First-principles data

LAK run on ordered Ge0.75Si0.25O2 (C2/m, #12), +2% uniaxial deformation along [001], cell otherwise fixed finished: electron effective mass = 0.30 electron masses
DFT-PBEsol run on LiGaO2 (Pna21), -1.5% uniaxial strain along [010] finished: electron effective mass = 0.40 electron masses
WC run on Sc3InN4 (Pm-3m) finished: electron effective mass = 0.28 electron masses
PW91 run on CdO4Sn3, 2D form, uniaxial strain of +2% in the sheet plane, transverse to the shortest primitive vector (remark: doubtful) finished: electron effective mass = 2.25 electron masses